Simulation summary

Q: What does r²SCAN give for NaTaSO2 (P4/mmm) (-1% biaxial strain in the (110) plane)?
A: The me* is 0.30 m₀.

Q: What does SevenNet-l3i5 (machine-learned potential) give for InAl3P4 (P-43m, #215) (-0.5% biaxial strain in the (001) plane)?
A: The lowest zone-center optical phonon frequency (negative if imaginary) is 100.1 cm^-1.